Calculations on KS in P63/mmc with PET-OMAD-S (machine-learned potential) yield a formation energy from the elements of -0.96 eV per atom. Experiment gives K2S2 (P-62m) a formation enthalpy of -432.2 kJ/mol (298 K).
With PET-OMat-S (machine-learned potential), we obtain for Ir5Tl in #65 a formation energy from the elements of 0.33 eV per atom.
Calculations on ordered Ta0.5Nb1.5Ni in #38 with hybrid DFT (HSE06) yield a softest optical mode frequency at q = 0 (negative if unstable) of 116.9 cm-1.
With hybrid DFT (HSE06), we obtain for nickel(II) telluride in #63 (on the lattice of PtTe) a D(E) averaged from about 0.2 eV below to about 0.2 eV above EF of 0.487 states/eV per atom and an average electron speed at the Fermi level of 5.377 10⁵ m/s.
Calculations on NiTa7 in #123 (on the lattice of TiTa7) with DFT (r2SCAN) (remark: without LO-TO splitting) yield a highest optical phonon frequency at Γ of 178 cm-1.
With DFT (r2SCAN), we obtain for CuInSe2 in I-42m a relative permittivity εr (electronic contribution, averaged over directions) of 6.680 and a n_avg (long-wavelength limit, mean over directions) of 2.585. Experiment gives CuInSe2 (I-42d) an electronic permittivity of 8.1 (high frequency). Experiment gives CuInSe2 (chalcopyrite, I-42d) a refractive index of 2.7.
Calculations on Mg2GaPN4 in #31 (+1.6% biaxial strain in the (001) plane, other dimensions held) with DFT (r2SCAN) yield a strain energy of 7.068 meV/atom and a mean in-plane stress σ∥ (positive = tensile) of 6.208 GPa.
With DFT (r2SCAN), we obtain for NaAlSe2 in C2 (+2.4% uniaxial strain along [010], other dimensions held) a nearest-neighbor distance averaged over all atoms of 2.539 angstrom, a d_min(Al–first shell) of 2.392 angstrom and a longest Al–neighbour distance in the first coordination sphere of 2.404 angstrom.
Calculations on Al3As2Sb in P3m1 with PET-OMat-S+D3(BJ) (machine-learned potential) (remark: without LO-TO splitting) yield a highest optical phonon frequency at Γ of 370 cm-1.
With DFT (PBEsol), we obtain for ordered MnHgS0.5Te1.5 in #160 a theoretical energy band gap of 0.00 eV.
Calculations on Rh3Cu in #123 with DFT (r2SCAN) yield a volume of 13.2 A^3/atom.
Calculations on Ca2AuB in #160 with DFT (PBEsol) yield an elastic constant C13 of 18.57 GPa, an elastic constant C33 of 45.30 GPa, an elastic constant C44 of 6.33 GPa, a Drude plasma energy ħω_p averaged over directions of 3.991 eV, an intraband plasma frequency ωp (E ∥ ab) of 4.585 eV and a free-carrier plasma energy in the c direction of 2.399 eV.